We ran PBEsol on wurtzite Al0.67Sc0.33N co-doped with Zn (2.08% of cation sites) and Ti (2.08% of cation sites) (single-domain, fully relaxed Al30Sc16TiZnN48 supercell, one special quasi-random structure) (remark: not checked against measurements) and found that its elastic constant C11 is 291 GPa, its elastic constant C12 is 150 GPa, its elastic constant C13 is 132 GPa, its elastic constant C33 is 176 GPa and its elastic constant C44 is 95 GPa. When Si_P at the (110) APB in gallium phosphide (GaP) [F-43m, no. 216] (after in-plane rigid-body translation from the ideal structure, charge state -1, relative to the same site in the bulk) is calculated with PBEsol on rescaled r²SCAN geometries (VASP) (remark: not checked against measurements; the reference site may not be converged), the relative energy of the site adjacent to 1 P and 3 Ga atoms at a distance of 1.0 Å from the middle of the fault is -0.464 eV and the E_site at d = 2.9 Å from the fault center (next to 4 Ga) is 0.071 eV. We ran ωB97X-D3(BJ) on gaseous Mo(OH)2⁺ (quartet, cation of: dihydroxomolybdenum) and found that its r(Mo-O) (center to ligand) is 1.794 angstrom and its bond angle ∠(O–Mo–O) is 154 degrees. We ran ωB97M(2)//PBE0-D3(BJ) on the gas-phase reaction TaF5 → TaF4 + F and found that its molar enthalpy of reaction at 298 K is 576.5 kJ/mol.